DFT results

Mo (space group Im-3m), Ni on Mo's site | PBEsol (remark: this method missed its lab check) | relaxation volume -4.1 Å³ | dE_f/dε for biaxial strain in the (110) plane, tension positive 78 meV/% | strain coefficient of the formation energy for uniaxial stress along [100], tension positive 35 meV/%
β-Si3N4, defect pair of a vacant nitrogen site and hydrogen at an interstitial site, most favourable atomic arrangement for each defect charge | r2SCAN (remark: not checked against measurements) | ΔV_rel (q = +2, EF = EV) 3.2 Å³ | Ω_rel for q = +2 with EF at the conduction-band minimum 7.8 Å³ | linear strain dependence of the formation energy under in-plane biaxial tension on (001), defect charge +2, Fermi level pinned at the valence band edge -153 meV/% | rate of change of the formation energy with uniaxial-stress tensile strain along [100], q = +2, Fermi energy at the valence band edge, lowest value over orientations -57 meV/% | formation energy change per unit tensile strain under [100] uniaxial stress, highest value over orientations, q = +2, EF at the valence band maximum -18 meV/%
Al5Mo (space group R-3c), Mo on Al's site, the 18e Al site | r2SCAN | point-defect relaxation volume from a 192-site supercell calculation 1.9 Å³ | d_min(defect–Al) 2.61 angstrom | displacement of the Mo defect atom from its site center 0.18 angstrom
NiSi2 (space group Fm-3m), boron-for-silicon substitution | r2SCAN (remark: the real crystal may never be dilute in its defects) | point-defect relaxation volume from a 192-site supercell calculation -8.9 Å³ | d_min(defect–Ni) 2.27 angstrom | Bader charge on the B point-defect atom -0.14 e
Cu (space group Fm-3m), substitutional zinc impurity | r2SCAN (remark: the same calculation in PBEsol missed its lab check) | relaxation volume 1.9 Å³ | dE_f/dε for biaxial strain in the (111) plane, tension positive -25 meV/% | strain coefficient of the formation energy for uniaxial stress along [100], tension positive -3 meV/%
4H-SiC, palladium-for-silicon substitution, most favourable atomic arrangement for each defect charge | r2SCAN (remark: not checked against measurements) | ΔV_rel (q = +1, EF = EV) 5.8 Å³ | Ω_rel for q = +1 with EF at the conduction-band minimum 6.1 Å³ | linear strain dependence of the formation energy under in-plane biaxial tension on (001), defect charge +1, Fermi level pinned at the valence band edge -113 meV/% | linear coefficient of E_f(ε) for uniaxial stress in the [100] direction, ε > 0 in tension, charge state +1, εF at the VBM -45 meV/%
sinoite (Si2N2O), antisite oxygen on the nitrogen sublattice, most favourable atomic arrangement for each defect charge | HSE06 (remark: not checked against measurements) | ΔV_rel (q = -1, EF = EV) 1.4 Å³ | Ω_rel for q = -1 with EF at the conduction-band minimum -7.9 Å³ | linear strain dependence of the formation energy under in-plane biaxial tension on (001), defect charge -1, Fermi level pinned at the valence band edge -130 meV/% | linear coefficient of E_f(ε) for uniaxial stress in the [100] direction, ε > 0 in tension, charge state -1, εF at the VBM -48 meV/%
hexagonal GaN, aluminum-for-gallium substitution, most favourable atomic arrangement for each defect charge | DD-r²SCAN (remark: not checked against measurements) | defect relaxation volume for q = 0 -1.9 Å³ | biaxial strain coefficient of the formation energy, (001) plane, tensile strain positive, charge state q = 0 34 meV/% | slope of defect formation energy vs. axial tensile strain, uniaxial stress in the [100] direction, q = 0 11 meV/%